compound	space group	system	theory	remark	surface energy γ [J/m²]	measured
YPt2GaGe	P4/nmm	(100) surface, 6.2 Å film	PBEsol	-	1.39	-
titanium monoaluminide	Pmma	(010) surface, 9.7 Å film	MACE-MPA-0 (machine-learned potential)	-	1.47	-
AgHg2InS4	Cm	(010) surface, 10.3 Å film	HSE06	doubtful: it includes the strain energy of another functional's geometry	0.23	-
PuRh3	Pm-3m	(111) surface, 4.5 Å film	rev-vdW-DF2	doubtful: it includes the strain energy of another functional's geometry	2.16	-
tungsten diphosphide	Cmc2_1	(100) surface, 9.5 Å film	PET-OMAD-S (machine-learned potential)	-	2.44	-
LaYInGa	P4mm	(110) surface, 10.4 Å film	optPBE-vdW	doubtful: it includes the strain energy of another functional's geometry	0.96	-
CuAsTe3	Cmc2_1	(010) surface, 9.3 Å film	r2SCAN	-	0.12	-
Sc2BiSe	R-3m	(10-10) surface, 4.6 Å film	PBEsol	-	0.79	-
RhCoCu2Al6	P3m1	(11-20) surface, 4.1 Å film	HSE06	doubtful: it includes the strain energy of another functional's geometry	1.56	-
CsAg3Se2	C2/m	(100) surface, 7.6 Å film	CHGNet 0.3.0 (machine-learned potential)	-	0.13	-
HgSb2	I4_1/amd	(110) surface, 6.2 Å film	r²SCAN+SOC	doubtful: it includes the strain energy of another functional's geometry	0.52	-
V5Al	Cmmm	(100) surface, 8.6 Å film	HSE12s	doubtful: it includes the strain energy of another functional's geometry	2.79	-
Ba2Ir2BGe2	C2/m	(010) surface, 4.3 Å film	r2SCAN	-	1.06	-
AuSnBi2	Pmmn	(100) surface, 3.9 Å film	PBEsol+D3(BJ)	doubtful: it includes the strain energy of another functional's geometry	0.76	-
SrRuIrGa2	I-4m2	(100) surface, 10.6 Å film	HSE06	doubtful: it includes the strain energy of another functional's geometry	1.54	-
Pd2AgSb	Fm-3m	(110) surface, 11.4 Å film	r2SCAN	-	0.85	-
Ni5Ge	Cmme	(110) surface, 6.0 Å film	HSE06	doubtful: it includes the strain energy of another functional's geometry	1.33	-
BaMgS2	Pmmn	(100) surface, 12.5 Å film	PBEsol	-	0.63	-
AuCu4	Immm	(010) surface, 5.3 Å film	EAM (force field)	-	1.46	Cu0.8Au0.2 (alloy): mean surface energy = 1.16 J/m² (1123 K)
KICl2	C2/c	(001) surface, 13.0 Å film	LDA	doubtful: it includes the strain energy of another functional's geometry	0.10	-
MgSc4PtCu2	R-3m	(10-10) surface, 5.4 Å film	r2SCAN	-	1.42	-
Nb4VGa3	I4/mcm	(101) surface, 11.1 Å film	BEEF-vdW	doubtful: it includes the strain energy of another functional's geometry	2.23	-
Nb3Pd	Cmmm	(010) surface, 8.7 Å film	r2SCAN	-	2.25	-
Ag5Se4	I4/m	(001) surface, 8.6 Å film	BEEF-vdW	doubtful: it includes the strain energy of another functional's geometry	0.14	-